First-principles data

A15 Mo3Ga (Pm-3n), (210) surface by r2SCAN meta-GGA => WF 4.47 eV
BNiW(101) slab (Pnma), spin polarisation off by DFT (PBEsol) => WF 5.10 eV